Computed values

Q: What does TM give for monoclinic Sn4GeSiC2 in Pm, monoclinic?
A: The mean density of states in a window of roughly ±0.2 eV centred on E_F is 0.229 states/eV per atom.

Task: estimate the MACE-MPA-0 (machine-learned potential) result for cubic CrRu3 in Pm-3m, cubic.
Answer: atomic volume 13.6 Å3/atom

Q: What does GGA-PBEsol give for Li4CoSn2S7 in C2?
A: The ΔE_f is -0.80 eV/atom.

Q: What does MS0 give for monoclinic Ru3Ir2Si5 in C2/m, monoclinic?
A: The computed bandgap energy is 0.00 eV.